DFT results

## Ba2FeSi2O7 (P-421m)
PBE+U results
enthalpy of formation: -3.13 eV per atom

## CaSc$_2$Sn$_2$ (P4mm), at 4 GPa
DFT (PBEsol) results
atomic volume: 30.4 A^3/atom